Y6Ir3CoNi2Zn3 (Imm2); r²SCAN; mean distance from Ni to its 10 nearest neighbours: 2.833 Å
Rh4CuNi3Al4 (Amm2); r²SCAN; mean distance from Ni to its 10 nearest neighbours: 2.740 Å
NiPt3Si4 (Pm); r²SCAN; mean distance from Ni to its 10 nearest neighbours: 2.581 Å; mean distance from Pt to its 10 nearest neighbours: 2.647 Å
Y4NiPd3Si2 (Cm); r²SCAN; mean distance from Ni to its 10 nearest neighbours: 2.797 Å; mean distance from Pd to its 10 nearest neighbours: 2.852 Å